Formula; Case; Method; Remark; Harmonic wavenumber (intensity-weighted mean) [cm-1]
(101) surface of α-cristobalite SiO2 with 4.9 Q³ silanols/nm²; "band of the rock of CH3 bonded to N (mixed with the antisymmetric deformation of CH3 bonded to N; the highest in wavenumber of 3 such; 3 modes per cell) at the reacting site after the step O-H* + HfCp(NMe2)3 → O-Hf(NMe2)3* + CpH, 1.6 nm² cell"; PBEsol; "such values missed their lab check in r2SCAN+rVV10; the product may have lower forms"; 1225